Simulation summary

With PET-OMat-S (machine-learned potential), we obtain for NbP (niobium monophosphide) [F-43m] a total-energy difference E − E_I41md of 917.6 meV atom⁻¹.
Calculations on Ag2ClI [R-3m] with GFN1-xTB (tight binding) yield a hole effective mass (harmonic mean over directions) of 0.507 m_e, a GH of 12.31 GPa, an E_VRH of 34.38 GPa, a C11 of 80.05 GPa and a C12 of 50.97 GPa.